First-principles data

1. ZnSiO$_3$ (P-1, #2): r2SCAN meta-GGA effective mass of electrons 0.44 m_e
2. CuBiO$_2$ (C2/m, #12): PBEsol+U effective mass of electrons 0.49 m_e